Simulation summary

Calculations on substitutional Pb on the In site (Pb_In) in Pd6InSb [P-6m2] (1-in-6 replacement) with BEEF-vdW yield an electronic density of states near the Fermi level (within about 0.4 eV) of 0.451 states/eV per atom.

With DFT-r2SCAN, we obtain for Zr20AlSn11 [Amm2] an electronic density of states near the Fermi level (within about 0.4 eV) of 0.571 states/eV per atom.

Calculations on a neutral Mo vacancy (V_Mo) (next to 2 Ag, 1 Al, 10 Mo and 1 Pt) in Mo12PtAg2Al [P2/m] (calculated in a cell of 32 atoms) with DFT-r2SCAN yield an electronic density of states near the Fermi level (within about 0.4 eV) of 0.766 states/eV per atom.

Calculations on Ti4Nb4Mo4CoCu3 [P-43m] with DFT-PBEsol yield an electronic density of states near the Fermi level (within about 0.4 eV) of 0.893 states/eV per atom, a spin polarisation of the electronic states near the Fermi level of -0.32 %, a frequency of the highest optical mode at Γ in the computed cell of 270.8 cm⁻¹, a largest local magnetic moment (spin contribution) of 0.793 μB and an E_mix (ref. TiNbMoCo and TiNbMoCu, both F-43m) of 9.101 meV atom⁻¹.

Calculations on a neutral Si interstitial (Si_i) in Mg15Si [P-6m2] (calculated in a cell of 48 atoms) with DFT-PBEsol yield an electronic density of states near the Fermi level (within about 0.4 eV) of 0.406 states/eV per atom.

Calculations on CuAgCr2Sn2Se8 [Imm2] with DFT (LDA) yield an electronic density of states near the Fermi level (within about 0.4 eV) of 0.338 states/eV per atom, a spin polarisation of the electronic states near the Fermi level of 23.08 % and a largest local magnetic moment (spin contribution) of 2.871 μB.

With DFT-HSE06, we obtain for a neutral Al vacancy (V_Al) (next to 4 N) in Ga4Al4N5As3 [Cm] (calculated in a cell of 32 atoms) (remark: doubtful: a label or description may not fit the structure that was computed) an electronic density of states near the Fermi level (within about 0.4 eV) of 0.097 states/eV per atom.

With DFT-PBEsol, we obtain for Pt3AuPd2Cu6 [I4mm] an electronic density of states near the Fermi level (within about 0.4 eV) of 0.813 states/eV per atom and an E_mix (ref. Pt2PdCu3 and Au2PdCu3, both P4/mmm) of -5.054 meV atom⁻¹.